Calculated properties

PBEsol+DMFT predicts that orthorhombic Ti₂W₃C₅ in Amm2 has a largest lasting moment of a d shell in the paramagnet of 0.144 μB, a largest instantaneous moment of a d shell of 1.528 μB and a mass enhancement of the quasiparticles of 1.058.

PBEsol+DMFT predicts that cubic HfRh₂Zn in Fm3̄m has a largest lasting moment of a d shell in the paramagnet of 0.000 μB, a largest instantaneous moment of a d shell of 1.157 μB and a mass enhancement of the quasiparticles of 1.040.

PBEsol+DMFT gives cubic Mo₃Rh in Pm3̄n (using the Nb₃Rh cell parameters) a largest lasting moment of a d shell in the paramagnet of 0.187 μB, a largest instantaneous moment of a d shell of 1.821 μB and a mass enhancement of the quasiparticles of 1.206.

PBEsol+DMFT gives monoclinic MgCdHgCuO₄ in Cm a largest lasting moment of a d shell in the paramagnet of 0.867 μB and a largest instantaneous moment of a d shell of 0.947 μB.

PBEsol+DMFT predicts that 2H-NbS2 in P63/mmc has a largest lasting moment of a d shell in the paramagnet of 0.248 μB, a largest instantaneous moment of a d shell of 1.691 μB and a mass enhancement of the quasiparticles of 1.177.

PBEsol+DMFT gives cubic perovskite BaNbO3 in Pm-3m a largest lasting moment of a d shell in the paramagnet of 0.184 μB, a largest instantaneous moment of a d shell of 1.485 μB and a mass enhancement of the quasiparticles of 1.221.

PBEsol+DMFT gives Ca2VO4 in Fd-3m a largest lasting moment of a d shell in the paramagnet of 0.966 μB and a largest instantaneous moment of a d shell of 1.524 μB.

PBEsol+DMFT predicts that orthorhombic MgZrNi₂ in Immm has a largest lasting moment of a d shell in the paramagnet of 0.091 μB, a largest instantaneous moment of a d shell of 0.993 μB and a mass enhancement of the quasiparticles of 1.231.

PBEsol+DMFT gives TaPd2 in Cmcm (-0.8% biaxial strain in the (001) plane) a largest lasting moment of a d shell in the paramagnet of 0.000 μB, a largest instantaneous moment of a d shell of 0.816 μB and a mass enhancement of the quasiparticles of 1.011.

PBEsol+DMFT predicts that tetragonal Mg₄Mn₄Si₃Ge in I4mm (remark: not the ground state) has a largest lasting moment of a d shell in the paramagnet of 2.205 μB and a largest instantaneous moment of a d shell of 2.762 μB.

PBEsol+DMFT gives tetragonal VRh₂Ga in P4/mmm a largest lasting moment of a d shell in the paramagnet of 0.397 μB, a largest instantaneous moment of a d shell of 1.898 μB and a mass enhancement of the quasiparticles of 1.325.

PBEsol+DMFT predicts that NiAsSe in Pmn21 has a largest lasting moment of a d shell in the paramagnet of 0.117 μB, a largest instantaneous moment of a d shell of 1.048 μB and a mass enhancement of the quasiparticles of 1.234.

PBEsol+DMFT predicts that rhombohedral VTe₂ (vanadium(IV) telluride) in R3m (using the TaTe₂ cell parameters) has a largest lasting moment of a d shell in the paramagnet of 0.854 μB, a largest instantaneous moment of a d shell of 2.035 μB and a mass enhancement of the quasiparticles of 1.892.

PBEsol+DMFT gives A15 V3Si in Pm-3n (-0.8% uniaxial strain along [111]) a largest lasting moment of a d shell in the paramagnet of 0.282 μB, a largest instantaneous moment of a d shell of 1.872 μB and a mass enhancement of the quasiparticles of 1.296.

PBEsol+DMFT gives rhombohedral Rb₃NbSeTe₃ in R3m ((0001)-plane biaxial strain: -2.4%) a largest lasting moment of a d shell in the paramagnet of 0.000 μB and a largest instantaneous moment of a d shell of 1.696 μB.

PBEsol+DMFT predicts that NbNiPt in C2/c (+1.5% biaxial strain in the (001) plane) has a largest lasting moment of a d shell in the paramagnet of 0.097 μB, a largest instantaneous moment of a d shell of 1.729 μB and a mass enhancement of the quasiparticles of 1.257.